Calculated properties

| Crystal | Symmetry | Functional | D(E) averaged from about 0.4 eV below to about 0.4 eV above E_F [states/eV per atom] |
|---|---|---|---|
| Cu2OSe | C2 | MS2 | 0.392 |
| ordered Nb0.5Ta0.5Si2 | F222, No. 22 | rev-vdW-DF2 | 0.312 |
| ScVAl2Sb2 | F222, No. 22 | DFT-PBE | 0.635 |
| NiCuAl | P3m1, No. 156 | DFT-r2SCAN | 0.556 |